formula & method & remark & result \\
\hline
amorphous As$_{0.24}$Te$_{0.37}$Se$_{0.39}$ & r²SCAN+rVV10 & a learned potential made the glass & dens. 4.947 g/cm3; Young's modulus 16.203 GPa; average number of nearest neighbors per atom 2.320; average nearest-neighbor bond length 2.565 Å; formation energy 0.041 eV per atom \\
amorphous Cu$_{0.58}$Mo$_{0.42}$ & r²SCAN & a learned potential made the glass; the alloy has partly unmixed; some cells are partly ordered & mass density ρ$_{m}$ 9.41 g/cm3 \\
amorphous Mo$_{0.71}$Ir$_{0.29}$ & r²SCAN & a learned potential made the glass & dens. 13.129 g/cm3; average number of nearest neighbors per atom 12.497; average nearest-neighbor bond length 2.837 Å; formation energy 0.082 eV per atom \\
amorphous aluminum magnesium strontium oxynitride (Mg/(Al+Mg+Sr) = 0.23, Sr/(Al+Mg+Sr) = 0.16, N/(N+O) = 0.47) & r²SCAN+rVV10 & a learned potential made the glass & mass density ρ$_{m}$ 3.32 g/cm3 \\
amorphous Ta$_{0.53}$Ti$_{0.36}$Ge$_{0.11}$O$_{2.27}$ & r²SCAN+rVV10 & a learned potential made the glass & dens. 6.157 g/cm3; Young's modulus 97.293 GPa; ⟨CN_cation⟩ 5.456; average nearest-neighbor bond length 1.929 Å; formation energy -2.971 eV per atom \\
amorphous In$_{0.49}$Ge$_{0.29}$Zn$_{0.14}$Sn$_{0.08}$O$_{1.62}$ & r²SCAN+rVV10 & a learned potential made the glass & dens. 6.017 g/cm3; Young's modulus 97.207 GPa; ⟨CN_cation⟩ 5.123; average nearest-neighbor bond length 2.037 Å; formation energy -1.752 eV per atom \\
amorphous Sn65Hf21Ge14 oxide & r²SCAN+rVV10 & a learned potential made the glass & dens. 6.870 g/cm3; Young's modulus 124.152 GPa; ⟨CN_cation⟩ 5.831; average nearest-neighbor bond length 2.050 Å; formation energy -2.134 eV per atom \\
amorphous Al73Si27 oxynitride with 47% N & r²SCAN+rVV10 & a learned potential made the glass & dens. 3.097 g/cm3; Young's modulus 195.969 GPa; ⟨CN_cation⟩ 4.266; average nearest-neighbor bond length 1.815 Å; formation energy -2.208 eV per atom \\
amorphous Al$_{0.87}$Mg$_{0.13}$O$_{1.44}$ & r²SCAN+rVV10 & a learned potential made the glass & mass density ρ$_{m}$ 3.10 g/cm3 \\
amorphous Sb$_{0.18}$Te$_{0.4}$Se$_{0.42}$ & r²SCAN+rVV10 & a learned potential made the glass & dens. 5.384 g/cm3; Young's modulus 19.003 GPa; average nearest-neighbor bond length 2.698 Å; formation energy -0.016 eV per atom \\
amorphous Si93Ba7 oxynitride with 40% N & r²SCAN+rVV10 & a learned potential made the glass & mass density ρ$_{m}$ 2.87 g/cm3 \\
amorphous Al$_{0.84}$Si$_{0.16}$O$_{1.58}$ & r²SCAN+rVV10 & a learned potential made the glass & dens. 3.008 g/cm3; Young's modulus 136.140 GPa; ⟨CN_cation⟩ 4.482; average nearest-neighbor bond length 1.780 Å; formation energy -3.160 eV per atom \\
amorphous Ge44S56 & r²SCAN+rVV10 & a learned potential made the glass & mass density ρ$_{m}$ 3.31 g/cm3 \\
amorphous Ti$_{0.61}$Y$_{0.23}$Mg$_{0.16}$O$_{1.73}$ & r²SCAN+rVV10 & a learned potential made the glass & dens. 4.177 g/cm3; Young's modulus 117.001 GPa; ⟨CN_cation⟩ 5.784; average nearest-neighbor bond length 2.055 Å; formation energy -3.420 eV per atom \\
amorphous Zr93Hf7 oxide & r²SCAN+rVV10 & a learned potential made the glass & mass density ρ$_{m}$ 5.83 g/cm3 \\
amorphous Ta$_{0.71}$Sc$_{0.29}$O$_{2.21}$ & r²SCAN+rVV10 & a learned potential made the glass & dens. 6.908 g/cm3; Young's modulus 101.170 GPa; ⟨CN_cation⟩ 5.823; average nearest-neighbor bond length 2.017 Å; formation energy -3.218 eV per atom \\